r2SCAN+SOC run on ZrTiN (C2/m) (remark: doubtful: it includes the strain energy of another functional's geometry) finished: enthalpy of formation = -1.37 eV atom⁻¹
hybrid DFT (HSE06) run on Mg2MnCl6, O_Cl center (next to 1 Mg and 2 Mn) in a sheet, sublattice concentration 1/18 (remark: doubtful) finished: electron affinity χ = 6.05 eV
MS0 run on Cr3N2 (C2/m), O_N center (site 2 of 3), sublattice concentration 1/18 (remark: doubtful: it includes the strain energy of another functional's geometry) finished: substitution energy E_sub = -1.24 eV
hybrid DFT (HSE06) run on Cd2SnSe4 (I-42m) finished: unit cell dimension a = 6.146 Å, lattice constant c = 11.28 Å
PET-OMat-S (machine-learned potential) run on Zr3Ti3GaSb2 (P-62m), Sb_i× center, relative to the pure elements, supercell of 27 atoms finished: defect formation energy = 2.84 eV
DFT (PBEsol) run on TiNb3CN3(11-20) slab (R3m), slab thickness = 4.6 Å finished: surface formation energy = 2.90 J m-2
hybrid DFT (HSE06) run on TaRh(001) slab (P4/nmm), slab thickness = 11.9 Å finished: N(E) within ~0.2 eV of EF = 0.706 states/eV per atom
hybrid DFT (HSE06) run on Sc5In2Al (Fmmm), Zn_Al center, sublattice concentration 1/4 finished: substitution energy E_sub = 0.65 eV
r2SCAN+D3(BJ) run on Hf3Zr2S6Te4 (P1) finished: N(E) within ~0.4 eV of EF = 0.197 states/eV per atom
HSE06+D3(BJ) run on Cu2MoCl6 (R3), sheet, 2 layers finished: magnetization M = 0.22 μB/atom
DFT (LDA) run on ordered PtSe1.5Te0.5 (Pm) finished: theoretical Eg = 0.00 eV
DFT (PBEsol) run on Hf3PtAl3Ge2 (P-62m) finished: bulk modulus K = 140 GPa
DFT (r2SCAN) run on Sc4ZrCu (P4/mmm), neutral Sc vacancy (12-fold site), 24-atom cell finished: N(E) within ~0.4 eV of EF = 1.217 states/eV per atom
MS0 run on W2Al5(100) slab (P4/mbm), slab thickness = 18.2 Å finished: N(E) within ~0.2 eV of EF = 0.471 states/eV per atom
WC run on CeNiB4 (I4/mmm) finished: N(E) within ~0.4 eV of EF = 0.870 states/eV per atom
PET-OMat-S (machine-learned potential) run on Ti2Al (Pnma), (010) surface, 9.0 Å film finished: surface formation energy = 1.73 J m-2
vdW-DF3-opt1 run on Sc4Ru2PdGa(11-20) slab (R-3m), slab thickness = 11.4 Å (remark: doubtful: it includes the strain energy of another functional's geometry) finished: surface formation energy = 1.71 J m-2
DFT (LDA) run on ordered In0.5Ga0.5N (Pc), H_i× center, relative to the pure elements, supercell of 32 atoms (remark: doubtful: it includes the strain energy of another functional's geometry) finished: defect formation energy = 1.07 eV
MS2 run on ordered Ga0.25Al0.75As (I-42m), Vac_As× center, relative to the pure elements, supercell of 32 atoms (remark: doubtful: it includes the strain energy of another functional's geometry) finished: defect formation energy = 4.23 eV
revTPSS run on Li3NbO4 (I-43m), Hf_Nb center, sublattice concentration 1/4 finished: net magnetic moment of the simulation cell (spin only) = 1 Bohr magnetons, highest spin moment of any atom = 0.140 Bohr magnetons
hybrid DFT (HSE06) run on Hf3Ge (P1), Ga_Ge center, sublattice concentration 1/8 finished: N(E) within ~0.4 eV of EF = 0.638 states/eV per atom
DFT (r2SCAN) run on SrMgAu2Zn2 (P-3m1) finished: enthalpy of formation = -0.57 eV atom⁻¹
DFT (r2SCAN) run on LaNb2Ni9 (C2/m), Vac_Nb× center, cell size N_atoms = 36 finished: average nearest-neighbor outward relaxation at the defect site = -0.008 Å, maximum host-atom displacement = 0.276 Å
hybrid DFT (HSE06) run on Sc4GaN5 (Immm), (010) surface, 8.9 Å film finished: theoretical smallest direct gap = 1.666 eV
DFT (r2SCAN) run on RaCd2P2 (P-3m1), Ge_P center, sublattice concentration 1/12 finished: unit cell dimension a = 4.460 Å, lattice constant c = 7.835 Å, ⟨d⟩ from the doped site to its 4 NNs = 2.723 Å, change in cell volume per atom = 0.756 %
DFT (PBEsol) run on Zr5Ti2N7 (I4/mmm), Ta_Zr center (site 2 of 3), 4% Ta-doped finished: N(E) within ~0.4 eV of EF = 0.387 states/eV per atom
hybrid DFT (HSE06) run on Te2As2S, Nb_Te center (site 1 of 2) in a sheet, sublattice concentration 1/12 (remark: doubtful: it includes the strain energy of another functional's geometry) finished: substitution energy E_sub = -0.47 eV
DFT (r2SCAN) run on NaFeO2 (Pc), Co substituting for Fe, 1 in 8 finished: net magnetic moment of the simulation cell (spin only) = 1 Bohr magnetons, highest spin moment of any atom = 3.671 Bohr magnetons
HISS+SOC run on CdZn3Te4 (Cm) finished: theoretical Eg = 1.93 eV
PET-MAD-S 1.6 (machine-learned potential) run on TaMoC2 (P-3m1), Vac_Mo× center, relative to the pure elements, supercell of 36 atoms finished: defect formation energy = 4.30 eV
hybrid DFT (HSE06) run on NaCd2InS4 (I-42m) finished: optical reflectivity at a wavelength of 589 nm = 16.52 %, n(589 nm) = 2.369, extinction coefficient at 589 nm = 0.000, n(193 nm) = 2.623, extinction coefficient at 193 nm = 1.374
rVV10 run on InGaSe3 (Cmc21) finished: theoretical Eg = 0.43 eV